Ti$_8$C$_5$ (space group R$\bar{3}$m) / DFT (r2SCAN) / average phonon frequency of the Ti atoms 281 1/cm / average phonon frequency of the C atoms 583 1/cm
stillwellite-type strontium borophosphate / DFT (r2SCAN) / average phonon frequency of the Sr atoms 128 1/cm / average phonon frequency of the B atoms 837 1/cm / average phonon frequency of the P atoms 650 1/cm / average phonon frequency of the O atoms 538 1/cm
Ca5V3O12F (space group P-1) / DFT (r2SCAN) / average phonon frequency of the Ca atoms 201 1/cm / average phonon frequency of the V atoms 429 1/cm / average phonon frequency of the O atoms 426 1/cm / average phonon frequency of the F atoms 225 1/cm
MgGaMoO4 (space group Imma) / r²SCAN+U / average phonon frequency of the Mg atoms 336 1/cm / average phonon frequency of the Ga atoms 247 1/cm / average phonon frequency of the Mo atoms 234 1/cm / average phonon frequency of the O atoms 473 1/cm
Pd2O2F3 (space group C2/c) / DFT (r2SCAN) / mean vibrational frequency 332 1/cm / Debye temperature from the first moment of the phonon density of states 637 K / maximum phonon gap width Δω$_{max}$ 65 1/cm / ZPE 61.7 meV per atom / constant-volume specific heat capacity at 298 K 0.458 kJ/(kg K)
CsClO$_3$ (cesium chlorate) (space group R3m) / DFT (r2SCAN) / average phonon frequency of the Cs atoms 58 1/cm / average phonon frequency of the Cl atoms 478 1/cm / average phonon frequency of the O atoms 404 1/cm
AgNiFeF6 (space group P-31c) / r²SCAN+U / average phonon frequency of the Ag atoms 83 1/cm / average phonon frequency of the Ni atoms 229 1/cm / average phonon frequency of the Fe atoms 272 1/cm / average phonon frequency of the F atoms 293 1/cm
Bi$_2$Sn$_2$Te$_5$ (space group P$\bar{3}$m1) / r²SCAN+rVV10 / average phonon frequency of the Bi atoms 67 1/cm / average phonon frequency of the Sn atoms 92 1/cm / average phonon frequency of the Te atoms 90 1/cm
SrCu$_6$P$_2$ (space group P4/mmm) / DFT (r2SCAN) / average phonon frequency of the Sr atoms 104 1/cm / average phonon frequency of the Cu atoms 149 1/cm / average phonon frequency of the P atoms 261 1/cm
YSbF8 (space group P21/m) / DFT (r2SCAN) / average phonon frequency of the Y atoms 183 1/cm / average phonon frequency of the Sb atoms 250 1/cm / average phonon frequency of the F atoms 320 1/cm
ZrSnO$_4$ (space group Cmmm) / DFT (r2SCAN) / average phonon frequency of the Zr atoms 222 1/cm / average phonon frequency of the Sn atoms 209 1/cm / average phonon frequency of the O atoms 443 1/cm
Ge2Sb2Se5 (space group P-3m1) / r²SCAN+rVV10 / mean vibrational frequency 114 1/cm / Debye temperature from the first moment of the phonon density of states 220 K / maximum phonon gap width Δω$_{max}$ 0 1/cm / ZPE 21.3 meV per atom / constant-volume specific heat capacity at 298 K 0.278 kJ/(kg K)
spinel Y2MgS4 (space group Fd-3m) / DFT (r2SCAN) / average phonon frequency of the Y atoms 149 1/cm / average phonon frequency of the Mg atoms 229 1/cm / average phonon frequency of the S atoms 229 1/cm
LaNiB$_3$O$_7$ (space group Cmme) / r²SCAN+U / average phonon frequency of the La atoms 130 1/cm / average phonon frequency of the Ni atoms 246 1/cm / average phonon frequency of the B atoms 827 1/cm / average phonon frequency of the O atoms 562 1/cm
half-Heusler NbRuSb (space group F-43m) / DFT (r2SCAN) / average phonon frequency of the Nb atoms 189 1/cm / average phonon frequency of the Ru atoms 196 1/cm / average phonon frequency of the Sb atoms 161 1/cm
Tm$_2$V$_2$O$_7$ (space group Fd$\bar{3}$m) / r²SCAN+U / average phonon frequency of the Tm atoms 113 1/cm / average phonon frequency of the V atoms 272 1/cm / average phonon frequency of the O atoms 419 1/cm
NZP-type CsHf$_2$(PO$_4$)$_3$ / DFT (r2SCAN) / average phonon frequency of the Cs atoms 69 1/cm / average phonon frequency of the Hf atoms 165 1/cm / average phonon frequency of the P atoms 660 1/cm / average phonon frequency of the O atoms 506 1/cm
SrBiO$_2$I (space group Cmcm) / DFT (r2SCAN) / average phonon frequency of the Sr atoms 129 1/cm / average phonon frequency of the Bi atoms 113 1/cm / average phonon frequency of the O atoms 376 1/cm / average phonon frequency of the I atoms 66 1/cm
BiSnO$_2$F (space group P2$_1$/m) / DFT (r2SCAN) / average phonon frequency of the Bi atoms 101 1/cm / average phonon frequency of the Sn atoms 136 1/cm / average phonon frequency of the O atoms 387 1/cm / average phonon frequency of the F atoms 228 1/cm
LaBiO$_3$ (space group Pnma) / DFT (r2SCAN) / average phonon frequency of the La atoms 126 1/cm / average phonon frequency of the Bi atoms 108 1/cm / average phonon frequency of the O atoms 324 1/cm
In2SiO5 (space group Pnnm) / DFT (r2SCAN) / average phonon frequency of the In atoms 175 1/cm / average phonon frequency of the Si atoms 569 1/cm / average phonon frequency of the O atoms 478 1/cm
SrBi$_2$Te$_4$ (space group R$\bar{3}$m) / r²SCAN+rVV10 / average phonon frequency of the Sr atoms 110 1/cm / average phonon frequency of the Bi atoms 69 1/cm / average phonon frequency of the Te atoms 91 1/cm
Heusler Ru$_2$MnGa / DFT (r2SCAN) / average phonon frequency of the Ru atoms 179 1/cm / average phonon frequency of the Mn atoms 236 1/cm / average phonon frequency of the Ga atoms 199 1/cm
NbGe (space group P2$_1$3) / DFT (r2SCAN) / average phonon frequency of the Nb atoms 180 1/cm / average phonon frequency of the Ge atoms 173 1/cm